Simulation summary

| crystal | space group | system | method | result |
|---|---|---|---|---|
| Mg2RhIn | Cmcm | +2.4% shear strain between [001] and [010] | r²SCAN | average distance from each atom to its closest neighbor 2.808 Å; min. Mg–1NN distance 2.781 Å; largest Mg–ligand distance in the first coordination shell 3.065 Å |
| Al$_7$N$_2$P$_5$ | I$\bar{4}$m2 | in the unit cell of Ga$_7$N$_2$P$_5$ | r²SCAN | average distance from each atom to its closest neighbor 2.213 Å; ⟨d$_{NN}$⟩ (Al site, 4-fold coordination) 2.255 Å |